DFT results

## Hf2Si2O5N2 glass, reaction Si-N + NH3 → Si-NH2 + H-N of one molecule with one Si-N bond, at one 1.78 Å bond picked for a low transition state, with the attacked Si bonded to 2 O and 2 N, and the leaving N to 1 Si and 3 Hf at angles of 98°, 112° and 136° to the bond, with the molecule beside it, before it reacts
r²SCAN+rVV10 results
remark: a learned potential made the glass; other bonds change too
net Bader charge of the silicon atom under attack: 3.15 e
net atomic charge of the leaving N from Bader analysis: -1.99 e
Bader charge of the molecule-derived N: -1.24 e
atoms-in-molecules (AIM) net charge of the transferred hydrogen: 0.44 e

## bare W(110) versus amorphous Si3N4 with 4.3 NH2 and 4.3 NH per nm², initial uptake of MoCl5 after the inhibitor p-toluidine (100 Pa; a full layer wherever it stays), gas-phase precursor at a pressure of 10 Pa
transition-state theory on optB88-vdW//r²SCAN+rVV10 (no better than guessing on published processes) results
remark: r2SCAN+rVV10 missed its lab check on sticking probabilities; first steps on ideal surfaces, not a film's selectivity; one patch of a glass that a learned potential made; the slab has a lower form; this approach missed its lab check on selectivity; uptake on Si3N4 may be too high; uptake on W(110) may be too high
log10[uptake rate on W(110) / uptake rate on Si3N4] at 250 °C: 0.0
log10[uptake rate on W(110) / uptake rate on Si3N4] at 400 °C: 0.0

## gaseous IrCl2⁻, triplet, anion of: iridium dichloride
ωB97X-D3(BJ) results
r(Ir-Cl) (center to ligand): 2.269 Å
Cl-Ir-Cl bond angle: 180 °

## α-cristobalite SiO2(101) with 4.9 Q³ silanols/nm², C atom (in C12H31AlN3; bonded to 2 H, N and C; C-N 1.45 Å, C-C 1.53 Å; one of 4 alike) of reacted Al(NEt2)3 (turned into C12H31AlN3 (with H from the slab, on O)), coverage 0.61 × 10¹⁴ cm⁻²
r²SCAN on r²SCAN+rVV10 geometries results
remark: other products may be lower
Q_Bader of C (ground state): 0.41 e
final-state partial charge on C from Bader analysis, including the charge of the core hole: -0.72 e
Bader electron gain ΔN of the adsorbate in response to core ionization (overestimates the transferred charge): 0.07
max–min spread in initial-state C 1s chemical shifts among like atoms: 0.46 eV

## O-terminated TiN(111) (1 ML of O on the sites of the next N layer, with H on one third of the O atoms), C atom (in CH3O3S, which has no bond to the surface; bonded to 3 H and S) of reacted MeSO3H (split into CH3O3S (with no bond to the surface) and H (on O)), coverage 1.08 × 10¹⁴ cm⁻²
PBEsol ΔSCF on r²SCAN+rVV10 geometries results
remark: its lab check passed, but had no case like this; an idealized termination; other products may be lower; the hole is probably overscreened in this small cell; a charge-transfer final state, so the main line may lie higher
BE(C 1s) relative to the Fermi edge with single-line experimental calibration: 286.42 eV

## polar dissociation of an isolated PFBr molecule to PBr⁺ and F⁻ by electron impact
CCSD(T)//ωB97X-D3(BJ) results
remark: not checked against measurements
thermochemical reaction threshold ΔE(0 K): 10.34 eV

## the gas-phase reaction InEt2(hmds) + NH3 → InEt2(NH2) + SiMe3(NHSiMe3), hmds: bis(trimethylsilyl)amido
CCSD(T)//PBE0-D3(BJ) results
remark: not checked against measurements
heat of reaction at 298 K (ΔH, negative if exothermic): 28.8 kJ mol⁻¹

## gaseous InMe2(NHMe), name: dimethyl(methylamido)indium
ωB97M-V//ωB97X-D3(BJ) results
rms radius of the added electron's orbital at the anion equilibrium geometry: 2.4 Å

## amorphous In-Ga-Zn oxide (In:Ga:Zn = 2:3:1), O atom (bonded to 1 In, 1 Ga and 2 Zn; 3.72 Å from the defect) at an O vacancy holding one H (charge +1; as H on metal; the missing O was bonded to 1 In, 2 Ga and 1 Zn; nearest metals Ga at 2.0 Å, Ga at 2.2 Å, Zn at 2.2 Å, In at 2.6 Å and Ga at 2.9 Å)
LAK on r²SCAN geometries results
remark: such values missed their lab check; a learned potential made the glass; includes a lasting rearrangement of the glass; the sign means little, as η is near 1
C_Q (e²qQ/h) of ¹⁷O: -2.59 MHz

## amorphous Al2O3 with 7.2 OH per nm², reaction [C4H12NSi]* + Mo(MeCp)(CO)2(NO) → [C4H12NSi]Mo(MeCp)(CO)(NO)* + CO (Mo(MeCp)(CO)2(NO) = dicarbonyl(methylcyclopentadienyl)(nitrosyl)molybdenum) at a full inhibitor layer of bis(dimethylamino)dimethylsilane (bound by SiMe2(NMe2)2 + H* → SiC4H12N* + C2H7N; 1.8 per nm²), 1.11 nm² cell, gas at 10 Pa
transition-state theory on optB88-vdW//r²SCAN+rVV10 results
remark: not checked against measurements; one patch of a glass that a learned potential made; the slab has a lower form; with estimated vibrations
kB T² d ln k_des/dT for the gaseous product at 250 °C: 0.15 eV
log10[k_des(product) (s⁻¹)] at 250 °C: 12.4

## CH3C(CH2)NC* → CH3C(CH)NC* + H* on Ni/Si-terminated NiSi(111)
r²SCAN+rVV10//rev-vdW-DF2 results
remark: not checked against measurements; the surface itself rearranges
ΔE_rxn (species adsorbed separately): 0.13 eV

## gas-phase reaction TiF4(OMe2) → TiF4 + Me2O
a collision-limit estimate on r²SCAN-D4//PBE0-D3(BJ) results
remark: not checked against measurements
upper bound on log10(k∞/s⁻¹) at 200 °C: 10.7
upper bound on log10(k∞/s⁻¹) at 300 °C: 11.9
upper bound on log10(k∞/s⁻¹) at 400 °C: 12.7